HSE06@PBE gives a freestanding sheet of ordered GaTe0.5Se0.5 (bilayer, 180° twist, Se on top of Ga) (remark: doubtful) a conduction band minimum below the vacuum level of 3.6 eV.

PBE+D3(BJ) predicts that BiLiS2 [P4/mmm] has a mean atomic volume of 21 Å³/atom.